DFT results

## reaction (CH3)2NNH2* → N(CH3)2* + NH2* on Ru(0001) precovered with 3.1 Me-amd per nm², 1.59 nm² cell, Me-amd: N,N'-dimethylacetamidinate
RPBE//rev-vdW-DF2 results
remark: the barrier may be too high, as the path starts above the reactants' lowest state
energy of the transition state relative to the gas-phase reactant: 3.04 eV